Calculated properties

crystal & space group & case & functional & remark & magnetization M [μ_B/atom] \\
\hline
HfK₂O₆Ru & Fm3̄m & - & SCAN & doubtful: the run may have ended in a false, metastable or unconverged electronic or spin state & 0.0 \\
Cl₆MoNa & R3̄ & under uniaxial strain of +1% in the [0001] direction & r²SCAN & - & 0.1 \\
CoCsS₂ & Immm & under uniaxial strain of -3.6% in the [001] direction & r²SCAN & - & 0.9 \\
Ga₂MnNi₃ & P3̄m1 & (0001)-plane biaxial strain: -0.75% & HSE06 & - & 1.0 \\